DFT results

Ba<sub>3</sub>Fe<sub>2</sub>AlO<sub>9</sub> (space group P-3m1) by SCAN+rVV10 -> electronic DOS in a window of about ±0.4 eV centered on the Fermi energy 0.287 states/eV per atom, spin polarisation near the Fermi level 19.75 %, largest local spin magnetic moment μ<sub>spin</sub> 3.112 Bohr magnetons
ordered Ta<sub>0.5</sub>Nb<sub>0.5</sub>W<sub>2</sub> (space group P-1) by HSE06 hybrid DFT -> calculated bandgap 0.00 eV
FrNbOBr<sub>4</sub> (space group C2), neutral vacancy on the Br sublattice (V<sub>Br</sub>) (site 1 of 2), 35 atoms per supercell, pure elements as reference by r2SCAN meta-GGA -> formation energy E<sub>f</sub> 2.29 eV
FrVTe<sub>2</sub> (space group C2/c), (100) surface, 11.3-Å-thick slab by DFT (PBEsol) -> E<sub>vac</sub> − E<sub>F</sub> 3.37 eV
Ca2PtO4 (space group Pbam), (100) surface, 14.3 Å film by r2SCAN meta-GGA -> conduction band minimum below the vacuum level 3.59 eV
MnAlF5 (space group Cmcm), Si substituting for Al, 1 in 6 by r2SCAN+rVV10 -> substitution energy E<sub>sub</sub> 5.05 eV
TiCo<sub>2</sub>Se<sub>3</sub> (space group P2<sub>1</sub>/m), 2D form, 1L by r2SCAN meta-GGA (remark: doubtful) -> electronic DOS in a window of about ±0.2 eV centered on the Fermi energy 0.338 states/eV per atom
HfZrMo4O16 (space group C2) by HSE06 hybrid DFT -> D<sub>calc</sub> 5.285 g/cm³, mean nearest-neighbour distance 1.818 Å, lattice constant a 11.36 Å, lattice parameter b 7.985 Å, c lattice constant 7.455 Å, β angle of the conventional unit cell 122.3 deg
Fe<sub>4</sub>Ni (space group R-3m) by r2SCAN+rVV10 -> electronic DOS in a window of about ±0.2 eV centered on the Fermi energy 0.840 states/eV per atom, spin polarisation near the Fermi level -68.46 %, largest local spin magnetic moment μ<sub>spin</sub> 2.939 Bohr magnetons
Mo2RuCu (space group P4mm) by SOGGA (remark: doubtful: it includes the strain energy of another functional's geometry) -> heat of formation 0.24 eV/atom
ordered Cd<sub>0.5</sub>Zn<sub>0.5</sub>Se<sub>0.25</sub>Te<sub>0.75</sub> (space group Pm), neutral Cd antisite on the Zn site (Cd<sub>Zn</sub>) (next to 1 Se and 3 Te), 32-site supercell by r2SCAN meta-GGA -> average displacement of first-nearest-neighbor atoms away from the defect site 0.150 Å, maximum host-atom displacement 0.158 Å
Rb<sub>3</sub>As<sub>2</sub> (space group C2/c), Rb-site Ca (Ca<sub>Rb</sub>) (10-fold site), 1/18 substitution by HSE06 hybrid DFT -> electronic DOS in a window of about ±0.4 eV centered on the Fermi energy 0.628 states/eV per atom
post-perovskite magnesium metagermanate, Ge-site Au (Au<sub>Ge</sub>), 1/6 substitution by DFT (PBEsol) -> substitution energy E<sub>sub</sub> 6.15 eV
ordered Zr<sub>2</sub>Ni<sub>4</sub>Al<sub>0.5</sub>Ga<sub>0.5</sub>Sb (space group C2/m) by HSE06 hybrid DFT -> V/N 15.0 Å³/atom
FeBi<sub>2</sub>F<sub>8</sub> (space group C2/m), neutral vacancy on the F sublattice (V<sub>F</sub>) (2-fold site), 33-site supercell by r2SCAN+rVV10 -> total spin moment m<sub>s</sub> of the cell 13 Bohr magnetons, largest local spin magnetic moment μ<sub>spin</sub> 3.748 Bohr magnetons
Mg<sub>2</sub>CuAl (space group P4mm) by OFR2 -> electronic DOS in a window of about ±0.2 eV centered on the Fermi energy 0.347 states/eV per atom, average Fermi velocity 9.822 10⁵ m/s